First-principles data

* Fm-3m TiN(100) on Fm-3m Ar(100): r2SCAN+rVV10 with HSE06 band edges (remark: this method failed a lab check: a barrier's change between two metals on one substrate) electron injection barrier 1.99 eV, hole injection barrier 8.42 eV